Simulation summary

## SiC in P63mc, no. 186, substitutional Sn on the Si site at the Si-core vacancy-type Frank partial, 4H polytype, b = 1/4[0001], line direction ⟨11-20⟩, fault plane (0001), lowest-energy core found, one defect every 12.3 Å along the line
HSE06 on r²SCAN geometries results
remark: the same calculation in r2SCAN missed its lab check in Si
segregation energy to the dislocation for charge state 0, sign chosen so that positive means attraction: 1.36 eV

## Si in Fd-3m, Se on Si's site at the 30° Shockley partial, Burgers vector 1/6⟨112⟩, line along ⟨110⟩, glide plane (111), core structure: glide set, with its core atoms paired along the line, one defect per 15.4 Å of line
HSE06 on r²SCAN geometries results
remark: the same calculation in r2SCAN missed its lab check
defect–dislocation binding energy at midgap EF, q = 0 at the core and q = +1 in the bulk, positive for attraction: 0.74 eV
segregation energy to the dislocation for charge state +1, sign chosen so that positive means attraction: 0.64 eV
segregation energy to the dislocation for charge state 0, sign chosen so that positive means attraction: 1.08 eV